Compound  Space group  System  Method  Result
YSc5InN7  Cm  S substituting for N (site 3 of 7), 1 in 28  LDA  calculated widest DOS gap near the Fermi level EF 0.484 eV; calculated gap between the highest occupied and lowest unoccupied levels 0.000 eV
Al5Se8  F-43m  (001) surface, 5.2 Å film  HISS  average DOS within approximately ±0.2 eV of the Fermi level 0.298 states/eV per atom
Rh₆Ti₂B(1 1 1) slab  Fm3̄m  film thickness 18.0 Å  r2SCAN+rVV10  work function Φ 5.32 eV
Hg₂Cd₂STe₃(112̄0) slab  R3m  film thickness 4.5 Å  HSEsol  ionization potential (IP) 5.83 eV